Formula, Space group, Case, Method, Remark, Result
Hf3ZrTi2N6, P-1, +1.6% biaxial strain in the (001) plane, GGA-PBEsol, doubtful: it relaxed to a cell whose proportions differ from the given one's by over 8%, N(E) within ~0.4 eV of E_F 0.368 states/eV per atom; ΔE vs. the undeformed cell 8.140 meV atom⁻¹; half-trace of the in-plane stress tensor (compression negative) 7.302 GPa
AlB5N4As2, "P3m1, trigonal", -, rVV10, -, N(E) within ~0.4 eV of E_F 0.296 states/eV per atom